Simulation summary

According to DFT-PBEsol, CsRbHgTe (space group I-4m2) has a mean electronic dielectric constant ε∞ of 6.572, an orientationally averaged refractive index in the long-wavelength limit of 2.564 and a signed birefringence (nε − nω) of -0.001. At the DFT-PBEsol level, CaBi2HfO6 (space group R3) (-2.4% biaxial strain in the (0001) plane) (remark: without LO-TO splitting) shows a highest phonon wavenumber at q = 0 (without LO–TO splitting) of 658 cm⁻¹. According to DFT (LDA), Mg2O8PbSnZn2 (space group C2/m) (cell parameters taken from Mg2Zn2SnGeO8) has a calculated band gap of 1.73 eV. According to RPA@r2SCAN, AuRuScZr (space group P4mm) has a formation enthalpy of -0.64 eV per atom. According to HSE06+D3, HfS4Sn (space group P3m1) (remark: without LO-TO splitting) has a highest phonon wavenumber at q = 0 (without LO–TO splitting) of 369 cm⁻¹. According to r2SCAN+rVV10, Ni2O4Pd (space group Cmmm) has a net magnetization of 0.00 Bohr magnetons per atom. According to DFT (r2SCAN), Ta2AlC (space group R3m) has a formation enthalpy of -0.61 eV per atom. According to PBEsol+U, stannite-type CZTSe (-1.6% [110] uniaxial strain) has an E(ε) − E(0) of 1.348 meV atom⁻¹ and an axial stress under uniaxial loading (tensile positive) of -1.192 GPa. According to DFT (r2SCAN), AgAlS2 (space group P3m1) (+1% biaxial strain in the (10-10) plane) has a lowest ω_opt(Γ) (< 0 if imaginary) of 27.24 cm⁻¹. According to hybrid DFT (HSE06), Ta2TiW (space group Fm-3m) (cell parameters taken from Ta2WRu) has a calculated band gap of 0.00 eV. According to PET-OMAD-S (machine-learned potential), Si6TiVW (space group P2) has an atomic volume of 13.2 Å³/atom. According to MACE-MPA-0 (machine-learned potential), Cd2SnSiAs4 (space group I-42m) (+2.4% uniaxial strain along [100]) has an E(ε) − E(0) of 1.506 meV atom⁻¹ and an axial stress under uniaxial loading (tensile positive) of 0.765 GPa. According to r2SCANh+SOC, Ag8SF6 (space group R-3) (+1.5% biaxial strain in the (10-10) plane) has an atomic volume of 16.0 Å³/atom. According to PET-OMat-S (machine-learned potential), CuAu-type NiPt has an atomic volume of 13.3 Å³/atom. At the DFT-PBEsol level, Au9Ni2Pt (space group C2/m) shows an avg. distance from Pt to its 12 NNs of 2.776 Å and an avg. distance from Ni to its 12 NNs of 2.762 Å. According to HSE12, In8PbSn (space group C2/m) has a calculated band gap of 0.00 eV. At the DFT (r2SCAN) level, TaTe4 (tantalum tetratelluride) (space group P4/mcc) shows a bulk modulus B0 of 38 GPa. At the SevenNet-l3i5 (machine-learned potential) level, BaScAl (space group P4/nmm) (remark: doubtful: it relaxed to a cell whose proportions differ from the given one's by over 8%; without LO-TO splitting) shows a highest phonon wavenumber at q = 0 (without LO–TO splitting) of 217 cm⁻¹. According to DFT (r2SCAN), ZrCuAg (space group I4mm) has an atomic volume of 17.1 Å³/atom. When unstrained CdO (Fm-3m) is measured, the optical gap is 2.5 eV (direct). According to PBE0, wurtzite cadmium oxide (+1% [1-100] uniaxial strain) has a calculated band gap of 1.76 eV. According to HISS, Al4NiRhRu2 (space group Pmm2) (-3% [100] uniaxial strain) has a calculated band gap of 0.00 eV. At the DFT-PBEsol level, AlAs2Ga3Sb2 (space group Pm) shows a bulk modulus B0 of 60 GPa. At the DFT (r2SCAN) level, Li2CuPS4 (space group I-4) shows an orientationally averaged effective hole mass (harmonic average) of 1.384 mₑ and a highest Γ-point phonon frequency of the simulation cell of 510.6 cm⁻¹. At the vdW-DF3-opt1 level, As2Ga2InP (space group I-4m2) (remark: doubtful: it includes the strain energy of another functional's geometry) shows a formation enthalpy of -0.27 eV per atom.